Calculated properties

According to r²SCAN, a (11-22)-oriented surface of Y5Pb3 intermetallic (P63/mcm) has a work function Φ of 3.52 eV.